Relaxed structures from a DFT study of the reaction Si-H* + Ta(NMe2)5 → Si-Ta(NMe2)4* + HNMe2 (ligand exchange on a hydrogen-ended surface) on Si(111), with one H on each top Si atom

They can include metastable forms, forms that only their symmetry keeps from distorting, and reference structures, such as a clean host or a free molecule. Many lattices were held, and may come from another functional. Learned potentials proposed many of the starting structures, and made any amorphous part.

A slab (10 C, 48 H, 5 N, 54 Si and 1 Ta atoms), relaxed in r2SCAN+rVV10 with the first 27 atoms held:
118
Lattice="11.531 0 0 -5.7655 9.9861 0 0 0 30" pbc="T T F"
H 1.922 1.11 6
H 5.766 1.11 6
H 9.609 1.11 6
H 0 4.438 6
H 3.844 4.438 6
H 7.687 4.438 6
H -1.922 7.767 6
H 1.922 7.767 6
H 5.766 7.767 6
Si 1.922 1.11 7.496
Si 5.766 1.11 7.496
Si 9.609 1.11 7.496
Si 0 4.438 7.496
Si 3.844 4.438 7.496
Si 7.687 4.438 7.496
Si -1.922 7.767 7.496
Si 1.922 7.767 7.496
Si 5.766 7.767 7.496
Si 0 0 8.28
Si 3.844 0 8.28
Si 7.687 0 8.28
Si -1.922 3.329 8.28
Si 1.922 3.329 8.28
Si 5.766 3.329 8.28
Si -3.844 6.658 8.28
Si 0 6.658 8.28
Si 3.844 6.658 8.28
Si 3.844 0 10.629
Si 7.689 0 10.628
Si 1.924 3.325 10.627
Si 5.767 3.325 10.629
Si 9.608 3.327 10.63
Si -0.003 6.659 10.623
Si 3.846 6.658 10.624
Si 7.687 6.654 10.629
Si -5.765 9.985 10.627
Si 0.001 2.217 11.412
Si 3.846 2.217 11.42
Si 7.689 2.216 11.422
Si -1.919 5.547 11.415
Si 1.921 5.549 11.394
Si 5.764 5.544 11.413
Si -3.843 8.875 11.411
Si 0.002 8.875 11.41
Si 3.845 8.875 11.413
Si 1.92 5.55 13.735
Si 0.004 2.215 13.761
Si 3.845 2.217 13.774
Si 7.689 2.215 13.776
Si -1.917 5.547 13.766
Si 5.763 5.54 13.763
Si -3.842 8.874 13.761
Si 0.002 8.875 13.758
Si 3.846 8.874 13.763
Si 1.922 1.104 14.528
Si 5.767 1.102 14.533
Si 9.616 1.105 14.528
Si 0.012 4.436 14.512
Si 3.828 4.443 14.516
Si 7.691 4.44 14.518
Si -1.919 7.768 14.522
Si 1.923 7.761 14.517
Si 5.77 7.76 14.516
H 1.916 1.1 16.025
H 5.759 1.073 16.028
H 9.631 1.094 16.024
H 0.056 4.437 16.005
H 3.77 4.473 16.007
H 7.696 4.464 16.007
H 1.924 7.744 16.013
H -1.918 7.783 16.018
H 5.776 7.756 16.012
H 5.854 3.6 16.906
H 7.907 2.431 17.32
H -1.747 4.385 17.544
H -2.858 5.766 17.541
H -1.139 6.012 17.907
H -4.164 8.32 17.937
C 5.695 3.66 17.995
C -1.995 5.332 18.052
H 5.082 4.543 18.193
H 5.063 7.55 18.185
H 5.104 2.769 18.272
C 7.764 2.565 18.406
N 6.963 3.734 18.687
H 7.286 1.638 18.772
H 8.748 2.645 18.876
C -3.97 8.023 18.98
H -2.919 7.74 19.062
C 5.294 7.291 19.229
N 6.694 6.924 19.374
N -2.262 5.142 19.465
H 4.644 6.47 19.533
H -0.66 3.774 19.646
H -4.142 8.908 19.611
H 5.053 8.17 19.846
C -1.066 4.677 20.132
Ta 7.326 5.178 20.079
H -0.268 5.436 20.1
H 5.62 2.469 20.381
H 4.024 3.141 20.784
N 5.656 4.47 21.013
C 5.091 3.14 21.058
H -1.276 4.437 21.175
H -2.455 7.223 21.374
H 3.953 5.397 21.841
N 8.095 5.447 21.938
C 5.034 5.302 22.03
H 5.468 6.305 22.038
H 5.153 2.716 22.075
C -2.56 6.561 22.238
H -1.549 6.235 22.532
H 7.31 3.732 22.855
H 5.151 4.876 23.038
C 8.004 4.549 23.066
H -2.962 7.155 23.074
H 8.983 4.105 23.314
H 7.658 5.073 23.972

A slab (10 C, 48 H, 5 N, 54 Si and 1 Ta atoms), relaxed in r2SCAN+rVV10 with the first 27 atoms held:
118
Lattice="11.531 0 0 -5.7655 9.9861 0 0 0 30" pbc="T T F"
H 1.922 1.11 6
H 5.766 1.11 6
H 9.609 1.11 6
H 0 4.438 6
H 3.844 4.438 6
H 7.687 4.438 6
H -1.922 7.767 6
H 1.922 7.767 6
H 5.766 7.767 6
Si 1.922 1.11 7.496
Si 5.766 1.11 7.496
Si 9.609 1.11 7.496
Si 0 4.438 7.496
Si 3.844 4.438 7.496
Si 7.687 4.438 7.496
Si -1.922 7.767 7.496
Si 1.922 7.767 7.496
Si 5.766 7.767 7.496
Si 0 0 8.28
Si 3.844 0 8.28
Si 7.687 0 8.28
Si -1.922 3.329 8.28
Si 1.922 3.329 8.28
Si 5.766 3.329 8.28
Si -3.844 6.658 8.28
Si 0 6.658 8.28
Si 3.844 6.658 8.28
Si 0.003 -0.001 10.626
Si 3.839 0.001 10.628
Si 7.687 0.014 10.623
Si 1.922 3.329 10.624
Si 5.773 3.333 10.632
Si 9.602 3.331 10.631
Si 7.687 6.648 10.633
Si -0.011 6.651 10.624
Si 3.859 6.651 10.628
Si -0.002 2.22 11.405
Si 3.847 2.222 11.409
Si 7.687 2.223 11.441
Si -1.926 5.543 11.438
Si 1.924 5.555 11.385
Si -3.844 8.87 11.418
Si 0.005 8.875 11.384
Si 3.839 8.876 11.389
Si 5.774 5.542 11.45
Si 1.925 5.552 13.725
Si 0.002 8.879 13.724
Si 3.841 8.884 13.732
Si 0 2.221 13.755
Si 3.844 2.226 13.762
Si 7.69 2.311 13.8
Si -1.992 5.501 13.795
Si 5.856 5.495 13.815
Si -3.844 8.869 13.775
Si 1.922 1.11 14.515
Si 5.781 1.111 14.484
Si 9.596 1.117 14.496
Si -0.001 4.453 14.482
Si 3.852 4.46 14.493
Si -1.903 7.747 14.487
Si 5.746 7.748 14.489
Si 1.922 7.77 14.487
Si 7.713 4.432 14.842
H 5.722 1.047 15.985
H 1.916 1.115 16.019
H 9.649 1.081 15.998
H 0.071 4.44 15.98
H 3.754 4.461 15.991
H -1.842 7.806 15.985
H 1.919 7.769 15.99
H 5.68 7.816 15.99
H 5.561 3.295 17.005
H 7.279 6.888 17.004
H 7.511 1.901 17.107
H 7.662 4.161 17.211
H -1.8 4.412 17.568
H -2.721 6.324 17.671
C 5.837 3.807 17.932
H 5.514 4.847 17.854
C -3.599 6.94 17.883
H -3.258 7.978 17.996
C 7.728 2.332 18.089
N 7.302 3.748 18.128
H 8.798 2.251 18.279
H -0.584 3.349 18.27
H -0.358 5.107 18.32
C -1.105 4.306 18.405
H 5.353 7.343 18.705
H 7.179 1.769 18.848
H 5.333 3.321 18.771
N 7.247 6.496 19.09
C 6.145 7.357 19.466
H 6.49 8.396 19.566
N -1.775 4.355 19.699
Ta 7.894 4.907 20.019
H 5.721 7.045 20.425
H -2.626 7.659 20.641
H -0.363 3.137 20.676
C -0.838 4.122 20.786
H -0.038 4.876 20.786
N 6.804 3.626 21.06
H 5.13 4.898 21.11
H 6.645 1.529 21.241
H 8.3 2.158 21.196
H 4.751 3.176 21.239
C 5.475 3.95 21.534
C 7.291 2.358 21.565
N -3.297 5.975 21.717
C -2.696 7.298 21.668
H -1.34 4.155 21.755
H -1.68 7.288 22.094
H -3.284 8.024 22.253
H 5.445 4.037 22.631
H 7.315 2.346 22.666
C 8.139 5.542 23.094
H 7.667 4.562 23.165
H -2.398 5.475 23.569
H 7.554 6.255 23.697

A slab (10 C, 48 H, 5 N, 54 Si and 1 Ta atoms), relaxed in r2SCAN+rVV10 with the first 27 atoms held:
118
Lattice="11.531 0 0 -5.7655 9.9861 0 0 0 30" pbc="T T F"
H 1.922 1.11 6
H 5.766 1.11 6
H 9.609 1.11 6
H 0 4.438 6
H 3.844 4.438 6
H 7.687 4.438 6
H -1.922 7.767 6
H 1.922 7.767 6
H 5.766 7.767 6
Si 1.922 1.11 7.496
Si 5.766 1.11 7.496
Si 9.609 1.11 7.496
Si 0 4.438 7.496
Si 3.844 4.438 7.496
Si 7.687 4.438 7.496
Si -1.922 7.767 7.496
Si 1.922 7.767 7.496
Si 5.766 7.767 7.496
Si 0 0 8.28
Si 3.844 0 8.28
Si 7.687 0 8.28
Si -1.922 3.329 8.28
Si 1.922 3.329 8.28
Si 5.766 3.329 8.28
Si -3.844 6.658 8.28
Si 0 6.658 8.28
Si 3.844 6.658 8.28
Si 3.841 0.007 10.623
Si 7.695 0.014 10.624
Si 11.527 0 10.618
Si 1.928 3.33 10.62
Si 5.772 3.339 10.635
Si 9.6 3.34 10.634
Si -0.025 6.644 10.623
Si 3.868 6.64 10.635
Si 7.686 6.642 10.639
Si 0.003 2.224 11.381
Si 3.85 2.225 11.42
Si 7.684 2.232 11.437
Si 1.915 5.558 11.37
Si -3.849 8.874 11.387
Si 0.008 8.871 11.356
Si 3.843 8.864 11.391
Si -1.937 5.541 11.482
Si 5.786 5.536 11.494
Si 0.007 2.225 13.718
Si 1.903 5.554 13.701
Si -3.852 8.879 13.727
Si 0.004 8.862 13.681
Si 3.858 8.858 13.735
Si 3.844 2.231 13.781
Si 7.693 2.302 13.796
Si -2.005 5.496 13.868
Si 5.876 5.477 13.885
Si 5.791 1.082 14.448
Si 9.609 1.11 14.427
Si 1.915 1.106 14.499
Si 0.002 4.434 14.501
Si 3.822 4.481 14.483
Si 5.777 7.748 14.514
Si -1.92 7.785 14.464
Si 1.917 7.766 14.476
Si 7.724 4.366 14.965
H 5.772 0.918 15.946
H 9.662 1.138 15.909
H -1.901 8.011 15.942
H 1.89 1.093 16.001
H 0.107 4.354 15.997
H 3.623 4.539 15.966
H 1.885 7.757 15.979
H 5.773 7.87 16.011
H 5.579 3.756 16.624
H -2.487 6.001 16.775
H 4.433 2.46 17.054
H -0.761 6.173 17.073
H 6.64 1.804 17.33
C 5.184 3.156 17.443
H 7.158 6.264 17.443
H 3.432 9.877 17.432
H -0.638 1.208 17.544
C -1.74 6.08 17.561
H 7.536 0.335 17.738
H 5.46 6.133 17.878
C 8.55 0.442 18.122
N 6.299 2.425 18.066
H -1.922 7.003 18.134
N 9.002 1.821 18.249
H 4.718 3.817 18.169
C 6.48 6.186 18.292
C 10.464 1.759 18.39
H -0.617 2.747 18.39
N -1.775 4.914 18.424
Ta 8.216 3.667 18.636
H 0.316 4.853 18.694
H 5.09 0.822 18.771
H 6.549 7.118 18.877
N 6.777 5.027 19.12
H 2.835 9.897 19.088
C 5.779 1.581 19.162
H 10.753 1.23 19.312
C -0.605 4.946 19.29
H 6.592 1.088 19.695
H 4.774 4.897 19.83
H -0.55 5.907 19.823
H 5.235 2.216 19.861
H -0.62 4.143 20.028
C 5.814 4.951 20.195
H 8.807 1.288 20.601
N 8.507 3.371 20.579
H 5.997 4.085 20.835
H 5.865 5.854 20.825
H 8.322 5.422 21.029
C 8.861 2.145 21.267
C 8.556 4.482 21.525
H 9.881 2.201 21.679
H -1.97 4.555 21.963
H 8.182 1.974 22.115
H 7.851 4.325 22.354

A slab (10 C, 48 H, 5 N, 54 Si and 1 Ta atoms), relaxed in r2SCAN+rVV10 with the first 27 atoms held:
118
Lattice="11.531 0 0 -5.7655 9.9861 0 0 0 30" pbc="T T F"
H 1.922 1.11 6
H 5.766 1.11 6
H 9.609 1.11 6
H 0 4.438 6
H 3.844 4.438 6
H 7.687 4.438 6
H -1.922 7.767 6
H 1.922 7.767 6
H 5.766 7.767 6
Si 1.922 1.11 7.496
Si 5.766 1.11 7.496
Si 9.609 1.11 7.496
Si 0 4.438 7.496
Si 3.844 4.438 7.496
Si 7.687 4.438 7.496
Si -1.922 7.767 7.496
Si 1.922 7.767 7.496
Si 5.766 7.767 7.496
Si 0 0 8.28
Si 3.844 0 8.28
Si 7.687 0 8.28
Si -1.922 3.329 8.28
Si 1.922 3.329 8.28
Si 5.766 3.329 8.28
Si -3.844 6.658 8.28
Si 0 6.658 8.28
Si 3.844 6.658 8.28
Si 3.846 -0.001 10.616
Si 7.697 0.017 10.624
Si 11.526 0.005 10.618
Si -1.932 3.347 10.635
Si 1.923 3.333 10.615
Si 5.774 3.339 10.631
Si 3.87 6.633 10.637
Si 7.686 6.642 10.64
Si -0.02 6.65 10.635
Si -0.001 2.231 11.385
Si 3.846 2.219 11.381
Si 7.685 2.234 11.439
Si 1.918 5.554 11.388
Si -3.849 8.876 11.376
Si 0.015 8.881 11.375
Si 3.844 8.858 11.378
Si -1.936 5.548 11.491
Si 5.791 5.532 11.502
Si -0.004 2.234 13.725
Si 3.84 2.214 13.719
Si 1.916 5.541 13.728
Si 3.858 8.848 13.714
Si -3.854 8.886 13.711
Si 0.017 8.893 13.71
Si 7.688 2.293 13.799
Si -2.002 5.51 13.882
Si 5.872 5.473 13.9
Si 9.605 1.092 14.41
Si 1.913 1.114 14.473
Si 5.769 1.122 14.482
Si -0.003 4.446 14.522
Si 3.838 4.428 14.475
Si -1.914 7.808 14.452
Si 1.925 7.761 14.48
Si 5.781 7.754 14.503
Si 7.725 4.359 14.965
H 9.669 1.047 15.886
H -1.899 8.065 15.926
H 1.906 1.112 15.973
H 5.679 1.109 15.978
H 3.682 4.343 15.957
H 0.071 4.395 16.024
H 1.915 7.754 15.983
H 5.789 7.914 15.996
H -3.105 6.368 16.851
H 8.022 0.031 16.999
H 4.65 5.74 17.075
H -1.374 6.401 17.182
H 6.29 6.213 17.518
C -2.364 6.309 17.649
H 10.328 0.884 17.65
H -1.383 9.24 17.672
H 3.884 3.403 17.783
C 5.441 5.593 17.82
C 7.769 0.603 17.902
H 6.685 0.749 17.919
N 8.481 1.867 17.915
N 5.827 4.201 17.922
H 2.702 0.855 18.017
H -1.067 2.61 17.971
Ta 7.716 3.665 18.041
C 9.9 1.709 18.23
H -2.507 7.168 18.324
H 5.09 2.286 18.419
C 4.777 3.334 18.417
N -2.469 5.06 18.368
N -1.319 9.801 18.517
H 5.067 5.969 18.786
H 2.282 9.975 18.771
C 3.133 0.324 18.868
H -0.44 4.95 18.929
H 0.178 8.524 19.231
H -3.341 9.522 19.183
H 10.048 1.485 19.296
H 4.495 3.613 19.446
C -1.439 4.967 19.39
C -0.718 9.035 19.592
H 3.229 1.032 19.7
N 7.499 3.367 20.033
H -1.56 4.067 19.992
H -1.395 8.277 20.027
H -1.479 5.841 20.056
H 6.722 5.322 20.209
H 8.14 1.387 20.326
H -0.422 9.711 20.402
C 7.032 4.484 20.836
C 7.899 2.28 20.896
H 8.776 2.543 21.514
H 6.181 4.195 21.47
H 7.828 4.848 21.507
H 7.089 2.024 21.597

A slab (10 C, 48 H, 5 N, 54 Si and 1 Ta atoms), relaxed in r2SCAN+rVV10 with the first 27 atoms held:
118
Lattice="11.531 0 0 -5.7655 9.9861 0 0 0 30" pbc="T T F"
H 1.922 1.11 6
H 5.765 1.11 6
H 9.609 1.11 6
H 0 4.438 6
H 3.844 4.438 6
H 7.687 4.438 6
H -1.922 7.767 6
H 1.922 7.767 6
H 5.766 7.767 6
Si 1.922 1.11 7.496
Si 5.765 1.11 7.496
Si 9.609 1.11 7.496
Si 0 4.438 7.496
Si 3.844 4.438 7.496
Si 7.687 4.438 7.496
Si -1.922 7.767 7.496
Si 1.922 7.767 7.496
Si 5.766 7.767 7.496
Si 0 0 8.28
Si 3.844 0 8.28
Si 7.687 0 8.28
Si -1.922 3.329 8.28
Si 1.922 3.329 8.28
Si 5.766 3.329 8.28
Si -3.844 6.657 8.28
Si 0 6.657 8.28
Si 3.844 6.657 8.28
Si 3.844 -0.001 10.63
Si 11.529 0.001 10.625
Si 1.923 3.327 10.629
Si 5.768 3.328 10.629
Si 9.609 3.325 10.626
Si -3.843 6.657 10.628
Si 0.005 6.66 10.625
Si 3.847 6.656 10.627
Si 1.918 9.985 10.629
Si 0 2.218 11.414
Si 3.847 2.218 11.416
Si 7.689 2.216 11.417
Si -1.915 5.546 11.397
Si 1.926 5.547 11.41
Si 5.768 5.546 11.419
Si -3.847 8.879 11.41
Si -0.001 8.875 11.424
Si 3.842 8.876 11.407
Si -1.912 5.546 13.738
Si 0 2.216 13.765
Si 3.848 2.219 13.767
Si 7.69 2.215 13.769
Si 1.929 5.546 13.759
Si 5.772 5.546 13.772
Si -3.85 8.881 13.759
Si -0.004 8.873 13.78
Si 3.839 8.874 13.754
Si 1.925 1.112 14.526
Si 5.767 1.109 14.536
Si 9.612 1.102 14.527
Si 0.006 4.438 14.514
Si 3.847 4.438 14.529
Si 7.707 4.441 14.508
Si -1.937 7.757 14.509
Si 1.924 7.762 14.528
Si 5.761 7.77 14.517
H 1.927 1.123 16.022
H 5.766 1.114 16.033
H 9.61 1.082 16.023
H 0.01 4.441 16.009
H 3.829 4.441 16.024
H 7.758 4.468 15.997
H -1.981 7.724 15.998
H 1.946 7.754 16.023
H 5.747 7.787 16.012
H -1.656 3.269 17.39
H -4.084 8.962 17.366
H 6.021 4.276 17.513
H 6.306 6.028 17.486
H -0.52 6.212 17.532
H -0.257 7.967 17.555
H 8.218 3.443 17.998
H -2.439 8.791 18.007
C 6.027 5.191 18.132
C -0.261 7.055 18.178
C 9.258 3.335 18.301
C -3.484 8.9 18.29
H 4.986 5.345 18.468
H 0.776 6.915 18.53
H 5.579 8.076 18.547
H 0.188 4.166 18.598
H 9.374 2.373 18.827
H -3.61 9.865 18.809
N -1.853 4.442 19.139
N -3.92 7.796 19.124
N 6.935 5.076 19.247
N -1.186 7.162 19.279
H 6.589 2.99 19.488
C -0.454 4.243 19.491
C 6.207 7.999 19.45
H -0.829 9.245 19.535
Ta -2.894 6.117 19.685
H -0.336 3.299 20.047
H 6.08 8.944 20.003
C 6.576 3.931 20.064
H -0.083 5.06 20.111
H 5.823 7.184 20.065
C -0.844 8.303 20.109
H 5.556 4.044 20.467
H 0.16 8.179 20.547
H 7.262 3.815 20.906
H -1.558 8.425 20.927
N -2.911 6.111 21.662
H -1.77 4.355 21.857
H -4.053 7.866 21.854
C -2.252 5.109 22.48
C -3.592 7.099 22.477
H 8.556 4.6 23.136
H -1.488 5.567 23.126
H 7.155 6.632 23.092
H -2.887 7.595 23.163

A slab (10 C, 48 H, 5 N, 54 Si and 1 Ta atoms), relaxed in r2SCAN+rVV10 with the first 27 atoms held:
118
Lattice="11.531 0 0 -5.7655 9.9861 0 0 0 30" pbc="T T F"
H 1.922 1.11 6
H 5.765 1.11 6
H 9.609 1.11 6
H 0 4.438 6
H 3.844 4.438 6
H 7.687 4.438 6
H -1.922 7.767 6
H 1.922 7.767 6
H 5.766 7.767 6
Si 1.922 1.11 7.496
Si 5.765 1.11 7.496
Si 9.609 1.11 7.496
Si 0 4.438 7.496
Si 3.844 4.438 7.496
Si 7.687 4.438 7.496
Si -1.922 7.767 7.496
Si 1.922 7.767 7.496
Si 5.766 7.767 7.496
Si 0 0 8.28
Si 3.844 0 8.28
Si 7.687 0 8.28
Si -1.922 3.329 8.28
Si 1.922 3.329 8.28
Si 5.766 3.329 8.28
Si -3.844 6.657 8.28
Si 0 6.657 8.28
Si 3.844 6.657 8.28
Si 0 0 10.629
Si -1.922 3.329 10.628
Si 1.922 3.326 10.625
Si 5.764 3.329 10.628
Si -3.844 6.657 10.629
Si 0.003 6.654 10.625
Si 3.848 6.658 10.627
Si -1.923 9.984 10.628
Si 1.924 9.984 10.627
Si 0.001 2.219 11.414
Si 3.842 2.217 11.412
Si 7.686 2.217 11.409
Si -1.92 5.549 11.412
Si 1.928 5.545 11.404
Si 5.768 5.547 11.419
Si -3.845 8.876 11.417
Si 0.002 8.872 11.406
Si 3.845 8.876 11.419
Si 1.931 5.543 13.75
Si 0.001 2.22 13.764
Si 3.841 2.216 13.762
Si 7.684 2.217 13.757
Si 5.769 5.547 13.772
Si -1.918 5.551 13.762
Si -3.844 8.878 13.768
Si 0.004 8.869 13.752
Si 3.844 8.875 13.773
Si 1.92 1.11 14.531
Si 5.763 1.1 14.506
Si 9.607 1.114 14.518
Si 0.007 4.442 14.509
Si 3.847 4.434 14.528
Si 7.696 4.434 14.518
Si -1.918 7.77 14.524
Si 1.921 7.756 14.521
Si 5.768 7.767 14.535
H 1.923 1.112 16.028
H 5.747 1.082 15.998
H 9.598 1.136 16.011
H 3.835 4.435 16.025
H 7.714 4.422 16.012
H 0.023 4.46 16.001
H 1.908 7.729 16.015
H -1.908 7.784 16.019
H 5.769 7.77 16.032
H 2.382 9.825 17.21
H -2.334 5.671 17.312
H -0.649 1.735 17.61
H 6.486 3.795 17.644
H 5.379 2.416 17.768
H 0.454 3.11 17.805
H 6.887 0.836 17.954
H -1.065 4.678 18.048
C 7.716 0.165 18.17
C -0.035 2.274 18.333
C 5.862 3.228 18.337
C -1.903 5.334 18.269
H 4.492 9.531 18.26
H 7.093 5.964 18.399
H 0.775 1.602 18.664
H 5.048 3.887 18.685
H 1.554 9.245 18.656
H -1.521 6.237 18.775
N 8.715 0.811 19.002
N 8.632 4.661 19.084
C 4.036 9.853 19.211
C 7.546 5.596 19.335
N -0.83 2.739 19.447
N 6.644 2.718 19.439
H 5.402 1.019 19.749
Ta 8.671 2.722 19.729
H 3.655 8.943 19.702
H 10.585 0.297 19.837
H 0.416 4.419 19.826
H 6.761 5.138 19.937
H -3.604 6.48 19.87
C 5.805 1.891 20.291
C -0.001 3.535 20.336
H 4.941 2.466 20.662
H 0.852 2.945 20.707
H 6.364 1.519 21.152
H -0.574 3.887 21.198
N 8.663 2.681 21.699
H 9.378 0.71 21.825
H 7.955 4.647 21.913
C 9.079 1.533 22.477
C 8.217 3.783 22.527
H 8.261 1.175 23.122
H 9.93 1.781 23.129
H 7.334 3.502 23.122
H 9.006 4.092 23.229

A slab (10 C, 48 H, 5 N, 54 Si and 1 Ta atoms), relaxed in r2SCAN+rVV10 with the first 27 atoms held:
118
Lattice="11.531 0 0 -5.7655 9.9861 0 0 0 30" pbc="T T F"
H 1.922 1.11 6
H 5.765 1.11 6
H 9.609 1.11 6
H 0 4.438 6
H 3.844 4.438 6
H 7.687 4.438 6
H -1.922 7.767 6
H 1.922 7.767 6
H 5.766 7.767 6
Si 1.922 1.11 7.496
Si 5.765 1.11 7.496
Si 9.609 1.11 7.496
Si 0 4.438 7.496
Si 3.844 4.438 7.496
Si 7.687 4.438 7.496
Si -1.922 7.767 7.496
Si 1.922 7.767 7.496
Si 5.766 7.767 7.496
Si 0 0 8.28
Si 3.844 0 8.28
Si 7.687 0 8.28
Si -1.922 3.329 8.28
Si 1.922 3.329 8.28
Si 5.766 3.329 8.28
Si -3.844 6.657 8.28
Si 0 6.657 8.28
Si 3.844 6.657 8.28
Si 0.001 0.002 10.627
Si 3.843 0.001 10.628
Si 7.687 -0.001 10.626
Si -1.922 3.328 10.631
Si 1.921 3.327 10.628
Si 5.766 3.327 10.629
Si -3.841 6.656 10.631
Si -0.002 6.654 10.625
Si 3.849 6.658 10.623
Si 0 2.219 11.42
Si 3.843 2.219 11.416
Si 7.689 2.216 11.418
Si -1.92 5.545 11.426
Si 1.926 5.55 11.396
Si 5.767 5.547 11.414
Si -3.844 8.877 11.413
Si 0 8.873 11.406
Si 3.844 8.876 11.406
Si 1.928 5.553 13.738
Si 0.001 2.219 13.773
Si 3.842 2.222 13.768
Si 7.688 2.214 13.77
Si -1.917 5.544 13.784
Si 5.767 5.55 13.764
Si -3.844 8.879 13.762
Si -0.001 8.87 13.753
Si 3.844 8.876 13.752
Si 1.923 1.109 14.532
Si 5.762 1.1 14.514
Si 9.611 1.101 14.528
Si 0.022 4.443 14.521
Si 3.84 4.446 14.518
Si 7.683 4.434 14.528
Si -1.923 7.771 14.525
Si 1.924 7.766 14.514
Si 5.765 7.771 14.518
H 1.927 1.104 16.028
H 5.753 1.073 16.008
H 9.61 1.066 16.022
H 7.659 4.427 16.021
H 0.088 4.459 16.012
H 3.808 4.468 16.013
H -1.92 7.795 16.021
H 1.922 7.759 16.01
H 5.756 7.783 16.011
H -1.956 3.521 16.933
H 5.616 3.24 17.268
H -1.549 5.913 17.485
H 7.261 5.784 17.66
C -1.866 3.317 18.013
H 6.83 1.209 18.096
H 9.082 2.418 18.231
H -0.804 3.082 18.203
H 6.03 6.948 18.196
H -3.793 7.408 18.195
C 5.392 3.461 18.324
H 5.266 4.541 18.425
C 7.047 6.57 18.388
C -1.508 5.605 18.544
H 4.43 2.98 18.56
N -2.332 4.447 18.788
H -0.445 5.406 18.77
C 6.571 1.529 19.118
N 6.444 2.973 19.195
H -1.832 6.449 19.157
H 5.623 1.038 19.385
N 7.146 6.071 19.748
H 7.348 1.167 19.792
Ta 7.715 4.153 20.155
H -0.678 3.688 20.423
H 5.948 7.63 20.53
H -3.85 7.975 20.494
C 6.942 7.174 20.666
H -0.646 1.95 20.798
C -1.058 2.926 21.102
N 9.024 2.909 21.102
H 4.959 4.508 21.115
H 7.034 6.844 21.699
H 8.892 0.922 21.789
N 6.874 4.437 21.986
H 7.471 1.932 22.143
C 8.56 1.933 22.075
H -0.662 3.136 22.109
C 5.444 4.654 22.084
H 5.197 5.67 22.432
H 4.991 3.948 22.798
H 8.964 2.127 23.082
H 8.594 4.501 23.181
C 7.517 4.665 23.258
H 7.356 5.694 23.623
H 7.12 3.992 24.036

A slab (10 C, 48 H, 5 N, 54 Si and 1 Ta atoms), relaxed in r2SCAN+rVV10 with the first 27 atoms held:
118
Lattice="11.531 0 0 -5.7655 9.9861 0 0 0 30" pbc="T T F"
H 1.922 1.11 6
H 5.766 1.11 6
H 9.609 1.11 6
H 0 4.438 6
H 3.844 4.438 6
H 7.687 4.438 6
H -1.922 7.767 6
H 1.922 7.767 6
H 5.766 7.767 6
Si 1.922 1.11 7.496
Si 5.766 1.11 7.496
Si 9.609 1.11 7.496
Si 0 4.438 7.496
Si 3.844 4.438 7.496
Si 7.687 4.438 7.496
Si -1.922 7.767 7.496
Si 1.922 7.767 7.496
Si 5.766 7.767 7.496
Si 0 0 8.28
Si 3.844 0 8.28
Si 7.687 0 8.28
Si -1.922 3.329 8.28
Si 1.922 3.329 8.28
Si 5.766 3.329 8.28
Si -3.844 6.658 8.28
Si 0 6.658 8.28
Si 3.844 6.658 8.28
Si 0.001 0 10.629
Si 3.843 0 10.629
Si -1.92 3.328 10.627
Si 1.924 3.329 10.627
Si 5.763 3.33 10.626
Si 0 6.656 10.625
Si 3.847 6.659 10.629
Si 7.686 6.656 10.629
Si 1.923 9.981 10.626
Si 0.004 2.22 11.414
Si 3.844 2.219 11.416
Si 7.685 2.215 11.398
Si -1.921 5.548 11.412
Si 1.924 5.549 11.408
Si 5.766 5.547 11.422
Si -3.844 8.875 11.417
Si 0 8.874 11.41
Si 3.847 8.876 11.42
Si 7.686 2.213 13.74
Si 0.007 2.221 13.764
Si 3.845 2.22 13.768
Si -1.921 5.547 13.761
Si 5.769 5.546 13.776
Si 1.926 5.552 13.755
Si -3.842 8.875 13.769
Si 0 8.871 13.758
Si 3.847 8.878 13.774
Si 1.927 1.107 14.531
Si 5.77 1.103 14.513
Si 9.609 1.121 14.508
Si 0.006 4.443 14.516
Si 3.841 4.441 14.528
Si 7.695 4.423 14.511
Si -1.919 7.764 14.528
Si 1.922 7.767 14.527
Si 5.77 7.766 14.537
H 1.937 1.101 16.027
H 5.777 1.094 16.008
H 9.592 1.16 15.997
H 7.72 4.379 16
H 0.011 4.455 16.011
H 3.815 4.451 16.023
H -1.908 7.77 16.023
H 1.911 7.755 16.023
H 5.771 7.769 16.034
H 5.659 3.221 17.243
H 0.095 2.417 17.293
H 7.604 0.624 17.56
H -1.847 5.001 17.582
H -3.272 6.058 17.646
H 3.256 9.548 17.658
H 10.682 1.096 18.003
H 6.587 4.541 17.975
C 8.199 0.012 18.241
C -0.234 1.961 18.241
C 5.971 3.672 18.199
C -2.458 5.615 18.247
H 5.407 1.141 18.369
H 0.337 4.485 18.433
H -1.843 6.46 18.603
H 1.808 9.159 18.589
H 5.049 4.013 18.699
H 0.678 1.613 18.754
N 6.687 2.714 19.022
N -0.959 2.916 19.06
N 8.697 0.799 19.345
C 5.788 1.602 19.295
N 8.557 4.833 19.347
C -0.063 4.026 19.352
H 6.852 6.079 19.617
H 4.633 9.543 19.642
Ta 8.624 2.816 19.678
H 6.282 0.826 19.881
H 4.908 1.957 19.855
H 0.805 3.669 19.929
H -0.568 4.802 19.927
C 7.703 5.663 20.181
C 3.776 9.961 20.194
H -3.262 6.519 20.584
H 3.206 9.107 20.595
H 9.932 0.552 21.035
H 7.302 5.091 21.021
N 8.602 2.819 21.653
H 6.749 1.839 21.821
H -1.08 3.801 21.852
C 7.531 2.262 22.453
C -1.887 3.405 22.471
H 7.906 1.466 23.114
H 7.073 3.033 23.091
H -2.283 4.227 23.087
H -1.455 2.657 23.154
